First-principles data

| compound | case | method | remark | non-dissociative adsorption energy (negative if bound) [eV] |
|---|---|---|---|---|
| (2×2)-O/Ru(0001) with 1/4 ML of O at hcp sites | HfCl4 adsorbed on a full inhibitor layer of (dimethylamino)trimethylsilane (bound by SiMe3(NMe2) → SiC3H9* + C2H6N*; 1.1 per nm²), less one molecule per cell,, in-plane cell area 1.76 nm² | rev-vdW-DF2//r²SCAN+rVV10 | not checked against measurements | -2.50 |
| clean TiN(100) | MoCl5 adsorbed on a full inhibitor layer of pentanenitrile (bound by BuCN → C5H8N* + ½ H2; 2.8 per nm²), less one molecule per cell,, in-plane cell area 1.78 nm² | optB88-vdW//r²SCAN+rVV10 | not checked against measurements; its electronic state is in doubt | -5.03 |
| a-HfO2 with an OH site density of 6.7 sites/nm² | tetrakis(dimethylamido)hafnium adsorbed on a full inhibitor layer of benzotriazole (bound by benzotriazole + OH* → C6H4N3* + H2O; 4.2 per nm²), in-plane cell area 1.19 nm² | optB88-vdW//r²SCAN+rVV10 | not checked against measurements; one patch of a glass that a learned potential made | -1.09 |
| bare W(110) | MoCl5 adsorbed on a full inhibitor layer of benzoic acid (bound by PhCOOH → C7H5O2* + ½ H2; 2.0 per nm²), less one molecule per cell,, 1.48 nm² cell | r²SCAN+rVV10 | not checked against measurements | -6.87 |
| a-SiO2 with an OH site density of 4.1 sites/nm² | (cyclopentadienyl)tris(dimethylamido)hafnium adsorbed on a full inhibitor layer of octylphosphonic acid (bound by OctPO3H2 + OH* → PC8H18O3* + H2O; 4.1 per nm²), less one molecule per cell,, in-plane cell area 1.45 nm² | ωB97M-V//r²SCAN+rVV10 | not checked against measurements; one patch of a glass that a learned potential made; the reference layer relaxed to a lower form; the slab has a lower form | -1.01 |
| bare Cu(111) | H2O adsorbed on a full inhibitor layer of CF3COOH (bound by CF3COOH → C2O2F3* + ½ H2; 6.1 per nm²), 1.48 nm² cell | rev-vdW-DF2//r²SCAN+rVV10 | r2SCAN+rVV10 missed its lab check on layers' densities and losses; includes a rearrangement of the surface | -0.71 |